First-principles data

Task: estimate the PBEsol+SOC result for the MnCo4Al5 (110) surface [P4/mmm, No. 123] (film thickness 4.0 Å).
Answer: electronic density of states near the Fermi level (within about 0.2 eV) 1.277 states/eV per atom, maximum spin magnetic moment on a single atom 2.871 μ_B and largest magnitude of the atomic orbital moment μ_L 0.026 μ_B

Task: estimate the r2SCAN result for the Y2ZrZn3 (10-10) surface [P-3m1, No. 164] (film thickness 8.4 Å).
Answer: electronic density of states near the Fermi level (within about 0.2 eV) 1.009 states/eV per atom

Q: What does PBEsol give for Zr3IrNi2Zn3 [P-62m, No. 189]?
A: The electronic density of states near the Fermi level (within about 0.2 eV) is 0.727 states/eV per atom, the Hill shear modulus is 53.63 GPa, the modulus of elasticity (Hill average) is 144.1 GPa, the elastic constant C11 is 243.5 GPa, the elastic constant C12 is 124.5 GPa and the elastic constant C13 is 131.1 GPa.

Q: What does PBEsol give for the InBiS2 (010) surface [C2/m, No. 12] (film thickness 9.3 Å)?
A: The electronic density of states near the Fermi level (within about 0.2 eV) is 0.197 states/eV per atom.